{"compound": "BaAg2CrS4", "space_group": "I222", "method": "r²SCAN", "calculated band gap [eV]": 0.2}
{"compound": "BaIr2P2", "space_group": "P3_221", "method": "HSE", "calculated band gap [eV]": 0.5}